According to LDA on r2SCAN+rVV10 geometries, a freestanding (001)-oriented ZrO₂ thin film 6 cation layers thick, cut from the ferroelectric orthorhombic Pca2_1 phase (polar axis c, 1×2 cell, with 2 × (OH⁻ added on the positive face and H⁺ added on the negative face), doped with 2 La for Zr and 1 O vacancy per 53 Å² cell, dopants in the outermost cation layer at the polarization's positive face) (remark: not checked against measurements; sensitive to the arrangement of H) has a change in vacuum-level offset upon doping (positive-polarization face minus negative-polarization face) of -0.33 eV.
At the r2SCAN on r2SCAN+rVV10 geometries level, a freestanding (100)-oriented Hf₀.₅Zr₀.₅O₂ thin film 6 cation layers thick, cut from the ferroelectric orthorhombic Pca2_1 phase (polar axis c, Hf and Zr in alternate planes, 1×2 cell, bare, doped with 2 Dy for Hf and 1 O vacancy per 51 Å² cell, dopants in the middle layers) (remark: not checked against measurements; the doped film is only metastable; includes a rearrangement of a face; its sign can depend on which middle layer the dopants took) shows a vacuum-level step of the doped film minus that of the undoped film (each as the originally higher-level face minus the other) of -0.42 eV.
According to r2SCAN on r2SCAN+rVV10 geometries, a freestanding (111)-oriented HfO₂ thin film 6 cation layers thick, cut from the ferroelectric orthorhombic Pca2_1 phase (polar axis c, with 1 × (OH⁻ added on the positive face and H⁺ added on the negative face), doped with 2 N for O and 1 O vacancy per 45 Å² cell, dopants in the outermost cation layer at the polarization's positive face) (remark: not checked against measurements; includes a lasting rearrangement of the host; sensitive to the arrangement of H) has a change in vacuum-level offset upon doping (positive-polarization face minus negative-polarization face) of 0.04 eV.
According to r2SCAN+rVV10, a slab model of the monoclinic Hf₀.₅Zr₀.₅O₂ (1̄11) surface (P21/c, free-standing, 6 cation layers) (Hf and Zr in alternate planes, with 2 H2O taken up on each face, doped with 2 La for Hf and 1 O vacancy per 44 Å² cell, dopants in the middle layers) (remark: not checked against measurements; sensitive to the arrangement of H; its sign can depend on which middle layer the dopants took) has a vacuum-level step of the doped film minus that of the undoped film (each as the originally higher-level face minus the other) of -0.32 eV.
According to r2SCAN on r2SCAN+rVV10 geometries, a freestanding (001)-oriented ZrO₂ thin film 6 cation layers thick, cut from the ferroelectric orthorhombic Pca2_1 phase (polar axis c, 1×2 cell, with 2 × (OH⁻ added on the positive face and H⁺ added on the negative face), doped with 2 In for Zr and 1 O vacancy per 53 Å² cell, dopants in the middle layers) (remark: not checked against measurements; includes a rearrangement of a face; sensitive to the arrangement of H; its sign can depend on which middle layer the dopants took) has a change in vacuum-level offset upon doping (positive-polarization face minus negative-polarization face) of -1.35 eV.
According to r2SCAN on r2SCAN+rVV10 geometries, a free-standing (111) film of 6 cation layers cut from polar orthorhombic (Pca21) HfO2 (polar axis c, with 1 × (OH⁻ added on the positive face and H⁺ added on the negative face), doped with 1 Si for Hf per 45 Å² cell, dopants in the outermost cation layer at the polarization's positive face) (remark: not checked against measurements; sensitive to the arrangement of H) has a change in vacuum-level offset upon doping (positive-polarization face minus negative-polarization face) of -0.28 eV.
At the PBEsol on r2SCAN+rVV10 geometries level, a freestanding (001)-oriented ZrO₂ thin film 6 cation layers thick, cut from the ferroelectric orthorhombic Pca2_1 phase (polar axis c, 1×2 cell, with 2 × (OH⁻ added on the positive face and H⁺ added on the negative face), doped with 2 Lu for Zr and 1 O vacancy per 53 Å² cell, dopants in the middle layers) (remark: not checked against measurements; the doped film is only metastable; includes a rearrangement of a face; sensitive to the arrangement of H; its sign can depend on which middle layer the dopants took) shows a change in vacuum-level offset upon doping (positive-polarization face minus negative-polarization face) of -1.30 eV.